First-principles data

* *Rh(C2H5)(PF3)2 + *H → *Rh(PF3)2 + *C2H6 on Rh(111): RPBE//rev-vdW-DF2 (remark: this method puts whole depositions too far uphill) reaction energy (each species adsorbed separately) -0.44 eV
* monoclinic ZrO2, space group P21/c, with Ti substituted on 12.5% of the cation sublattice, clamped to the polar phase's (111) plane at +2% biaxial strain, in its own lowest orientation, one quasi-random Zr28Ti4O64 cell: r2SCAN+rVV10 mean Bader charge of Ti 2.35 e, mean Bader charge of Zr 2.68 e, mean Bader charge of O -1.32 e
* SiClN(CH3)2* dissociation to SiN(CH3)2* + Cl* over Si-terminated TiSi(210) (lattice constants b < c < a): rev-vdW-DF2 (remark: not checked against measurements) reaction energy (each species adsorbed separately) -0.06 eV
* Si2N2O (Cmc2_1, #36), aluminum–hydrogen complex (Al_Si–H_i), charge +1, spin 1/2, about C1 symmetry, nucleus: Si with 1 O at 1.60 Å and 3 N at 1.70 to 1.77 Å, 1.77 Å from the atom with the most spin: DD-PBE0 on HSE06 geometries (remark: the isotropic part lacks core polarization) isotropic ²⁹Si hyperfine coupling a 25.5 MHz, axial ²⁹Si hyperfine coupling b (A∥ = a + 2b) -0.21 MHz
* two-atom system of uncharged Rb and Os in free space, lowest electronic state found, head-on collision, by centre-of-mass energy: scalar-relativistic Hartree-Fock (remark: not checked against measurements) distance of closest approach (at 300 eV) 0.947 Å, distance of closest approach (at 1000 eV) 0.699 Å, distance of closest approach (at 3000 eV) 0.514 Å
* amorphous phase of In-Ga-Zn-O with 1:1:2 cation stoichiometry, O atom (bonded to 1 In and 3 Zn; 2.89 Å from the defect) at interstitial H (charge -1; as H on metal; nearest metals Zn at 1.6 Å, Zn at 1.9 Å, Zn at 2.6 Å, Ga at 2.8 Å and Zn at 3.2 Å): r2SCAN (remark: not checked against measurements; a learned potential made the glass; usually not the lowest form at this charge; without the cell's charged background, about 0.2 eV higher per unit of positive charge; with the core hole its sign may differ) initial-state O 1s binding-energy shift (relative to its element's mean in the defect-free film) 0.33 eV, initial-state O 1s binding-energy shift (relative to the same atom without the defect) -0.01 eV
* substrate-free ZrO2 film with a thickness of 5 cation layers, cut parallel to the (111) plane of the polar Pca21 crystal, polar axis c, in-plane lattice relaxed, with areas as cut, bare: r2SCAN+rVV10 (remark: the same calculation in HSE06 missed its lab check; the k-mesh can miss a band edge) ionisation energy (from the bulk band edge, polarization's positive face) 6.66 eV, ionisation energy (from the bulk band edge, polarization's negative face) 8.22 eV
* clean Ru(0001), reaction [C4H10O3P]H* + Ru(EtCp)(dmpd) → [C4H10O3P]Ru(EtCp)* + Hdmpd (Ru(EtCp)(dmpd) = (2,4-dimethylpentadienyl)(ethylcyclopentadienyl)ruthenium) at a full inhibitor layer of butylphosphonic acid (bound by BuPO3H2 → PC4H10O3* + ½ H2; 5.7 per nm²), less one molecule per cell,, 1.57 nm² cell, gas at 10 Pa: transition-state theory on r2SCAN+rVV10 (remark: not checked against measurements; from a constrained structure, not a true saddle; the final products' energy is unknown; the reference layer relaxed to a lower form; with estimated vibrations) log10 of the net rate per site in s⁻¹, ignoring competing reactions (150 °C) -45.6, log10 of the net rate per site in s⁻¹, ignoring competing reactions (250 °C) -37.1, log10 of the net rate per site in s⁻¹, ignoring competing reactions (350 °C) -31.3
* gaseous RuClF4: ωB97X-D3(BJ) dipole moment 0.94 D
* the transition state of the gas-phase abstraction MoH2Cp2 + NH2 → MoHCp2 + NH3, doublet path: ωB97X-D3(BJ) Mo-H distance (breaking bond) 1.69 Å, Mo-H Mayer bond order (breaking bond) 0.75, N-H distance (forming bond) 1.93 Å, N-H Mayer bond order (forming bond) 0.16
* AlSb (F-43m), O on Sb's site, charge -1, O relaxed off the site, no free-carrier scattering, 1e20 defects/cm³: HSE06 (partly with r2SCAN force constants) + T-matrix and Boltzmann transport (remark: the same calculation in r2SCAN missed its lab check on dopants that give free carriers; the defect's scattering is probably a little low) lattice thermal conductivity at 300 K (with only the defect's force-constant change) 11.9 W/(m K)
* Ba-substituted BaTiO3 perovskite (1 Ba replacing Ti, 1 O vacancy, 8-f.u. cell), lowest arrangement found, stress-free, space group Cm, pseudocubic axes a ≤ b ≤ c, single domain at 0 K and fixed strain: r2SCAN+rVV10 with PBEsol's Born charges and ε∞ (remark: this method missed its lab check; a very soft mode makes the permittivity uncertain along one axis; the cell is polar, so this may be a frozen ferroelectric's response) mean static permittivity 51.7, static permittivity along a 68.6, static permittivity along b 68.6, static permittivity along c 17.8
* non-crystalline SiO2, reaction Si-O + NH3 → Si-NH2 + H-O of one molecule with one Si-O bond, at one 1.65 Å bond picked for a low transition state and for a low product, with the attacked Si bonded to 4 O, and the leaving O to 2 Si at an angle of 157° to the bond: transition-state theory on r2SCAN+rVV10 (remark: not checked against measurements; a learned potential made the glass; may be several orders of magnitude too high; no tunnelling or back reaction) log10 of the rate constant in s⁻¹ (once the molecule is beside the bond, 25 °C) 4.8, log10 of the rate per bond in s⁻¹ (in equilibrium with the gas at 1 bar, 25 °C) -0.2
* melt-quenched amorphous InGaZnO4 (quench rate 270 K/ps), In atom (neighbours O at 2.06, 2.10, 2.12, 2.14 and 2.21 Å; nearest metal Ga at 3.08 Å; 5.08 Å from the defect) at an O vacancy (charge +1; the missing O was bonded to 1 In, 1 Ga and 2 Zn; nearest metals Ga at 1.7 Å, In at 2.4 Å, Zn at 2.4 Å, Zn at 2.9 Å and Zn at 3.4 Å): LAK on r2SCAN geometries (remark: not checked against measurements; a learned potential made the glass; the structure isn't a minimum in HSE06; the isotropic part lacks core polarization; this form is never the stable one in HSE06) isotropic ¹¹⁵In hyperfine coupling 53.0 MHz, principal ¹¹⁵In hyperfine value (smallest in size) 51.4 MHz, principal ¹¹⁵In hyperfine value (middle in size) 51.8 MHz, principal ¹¹⁵In hyperfine value (largest in size) 55.9 MHz
* second intermediate minimum on the reaction profile for Si–N scission by OH⁻ in the water-solvated silicon nitride model cluster Si(OH)3-NH2, 3 further explicit waters, etchant at 1 mol/L, associative path; at this point: adduct: B3LYP-D4/C-PCM Si-N distance (bond to the leaving group) 2.035 Å
* a free-standing (101) film of 4 cation layers cut from polar orthorhombic (Pca21) Hf0.5Zr0.5O2, polar axis c, Hf and Zr in alternate planes, with 1 × (OH⁻ added on the positive face and H⁺ added on the negative face) per 37 Å² cell: r2SCAN+rVV10 (remark: not checked against measurements; sensitive to the arrangement of H; the k-mesh can miss a band edge) electron affinity (from the bulk band edge, polarization's positive face) 1.69 eV, electron affinity (from the bulk band edge, polarization's negative face) 1.90 eV
* SiGe (F-43m) at a substitutional Pb doping level of 7.3×10²⁰ cm⁻³ (Si-site dopant fraction x = 3.12%), ordered alloy, periodic array of neutral dopants, at the undoped r2SCAN lattice, no spin-orbit coupling: HSE06 on r2SCAN geometries (remark: not checked against measurements) number of free carriers per dopant in the host's bands 0.00, calculated band gap of the undoped host 1.091 eV, calculated gap between the doped cell's filled and empty bands (at the sampled k-points) 1.021 eV
* MIM structure with a monoclinic HfO2(010) dielectric and TiN(001) electrodes, N atom (bonded to 5 Ti at 2.09 to 2.15 Å and 1 La at 2.84 Å; bonded to the added La; in the electrode's outer plane) at La on Hf's site (2.8 Å into the monoclinic HfO2(010) from the electrode's outer plane) in a stack: LAK ΔSCF on r2SCAN geometries (remark: atoms' shifts narrowly missed their lab check; one small model of the interface; the stack has a lower, rebuilt form) core-level N 1s binding energy (from the Fermi level, calibrated to one measured line) 396.70 eV, core-level N 1s binding-energy shift (relative to the mean line inside the electrode without the defect) -0.27 eV
* the reaction CH3Cl* → CH3* + Cl* on Si-terminated tetragonal WSi2(112): optB88-vdW//rev-vdW-DF2 (remark: the same calculation in rev-vdW-DF2 missed its lab check) activation barrier from the adsorbed reactant 0.56 eV, energy of the transition state relative to the gas-phase reactant 0.17 eV
* bromine adatom on the Si-terminated (111) facet of C54-type TiSi2 already carrying 18.4 adsorbed Si atoms per nm², 1.36 nm² cell: RPBE//rev-vdW-DF2 (remark: the same calculation in rev-vdW-DF2 missed its lab check on clean surfaces; the surface itself rearranges; the layer rearranges into a lower form than its reference; an adsorbed state may be short-lived; the layer is metastable) adsorption energy (negative if bound) -3.02 eV, change in adsorption energy from the clean surface (positive if weaker) -0.61 eV
* interstitial hydrogen near the Si(001)/SiO2 interface (model 2), 0.1 Å into the Si from interface 2, bonded to 2 Si at charge +1, bonded to 1 Si at charge -1: HISS (remark: one site in one model; one charge is only metastable; the same calculation in HSE06 missed its lab check) transition level above valence band of Si (0/-1) 1.53 eV
* a-Al2O3 surface, no adsorbates, reaction AlCl3(CO)* + 3 H* (on O) → Al vacancy holding 3 H + AlCl3(CO)(g) at a top Al atom (originally bonded to 3 O), 1.11 nm² cell: HSE06-D3(BJ)//r2SCAN+rVV10 (remark: not checked against measurements; a state may be metastable; one patch of a glass that a learned potential made) desorption energy of the etch product 2.61 eV
* gas-phase reaction e + ZnH(NiPr2) → Zn(NiPr2) + H⁺ + 2e: PBE0-D3(BJ)//ωB97X-D3(BJ) (remark: not checked against measurements) thermochemical threshold energy at 0 K 17.01 eV
* clean Mo(110), O atom (bonded to C, and to 2 Mo of the surface; one of 2 alike) of intact adsorbed tricarbonyl(2,3-dimethylbutadiene)ruthenium, coverage 0.89 per nm²: r2SCAN+rVV10 (remark: at best metastable, as a reacted form is lower) bond length O-C 1.34 Å, shortest bond length O-Mo (to the surface) 2.15 Å, longest bond length O-Mo (to the surface) 2.29 Å, height above the adsorbate-free surface's top heavy atom 1.8 Å